Simulation summary

* BaCa(CO3)2 [P321]: DFT-r2SCAN (remark: signs depend on the cell's orientation) piezoelectric coefficient d11 -0.4 pC/N, piezoelectric coefficient d14 0.0 pC/N
* Cr2NiGeO6 [#146]: r2SCAN+U and HSE06 (remark: signs depend on the cell's orientation) piezoelectric coefficient d11 -0.4 pC/N, piezoelectric coefficient d14 0.6 pC/N, piezoelectric coefficient d15 -2.7 pC/N, piezoelectric coefficient d22 -0.9 pC/N, piezoelectric coefficient d31 -0.6 pC/N, piezoelectric coefficient d33 -0.1 pC/N